Calculated properties

Formula, System, Functional, Remark, Energy of reaction per attached molecule starting from the unfunctionalised substrate and the gas (negative if downhill) [eV]
bare (0001)-oriented α-Al₂O₃ substrate, "ordered monolayer of the carboxylic acid C12H24O3 (R-COOH → RCOO* + H*, R = 11-hydroxyundecyl, H* on a surface anion), surface density 2.56 molecules per nm², 1 in each cell", BEEF-vdW on rev-vdW-DF2 geometries, not checked against measurements, -2.91
bare Mo(110) substrate, "ordered monolayer of the carboxylic acid C13H26O2 (R-COOH → RCOO* + ½ H2, R = dodecyl), surface density 3.58 molecules per nm², 1 in each cell", r²SCAN+rVV10 on rev-vdW-DF2 geometries, "not checked against measurements; a carboxylate has bent over, and binds through its carbon too", -3.50
bare Cu(111) substrate, "ordered monolayer of the thiol C12H10S (R-SH → RS* + ½ H2, R = biphenyl-4-yl), surface density 4.55 molecules per nm², 2 in each cell", optB88-vdW on rev-vdW-DF2 geometries, not checked against measurements; without the metal adatoms that real thiolates bind, -1.89
clean monoclinic HfO₂(001), "ordered monolayer of the amine C10H6F17N (R-NH2 → RNH2*, R = 1H,1H,2H,2H-perfluorodecyl), surface density 2.53 molecules per nm², 2 in each cell", optB88-vdW on rev-vdW-DF2 geometries, not checked against measurements; includes a rearrangement of the surface, -2.85
bare Ru(0001), "ordered monolayer of the alcohol C8H18O (R-OH → RO* + ½ H2, R = octyl), 3.97 molecules per nm², 1 per cell", optB88-vdW on rev-vdW-DF2 geometries, not checked against measurements, -1.58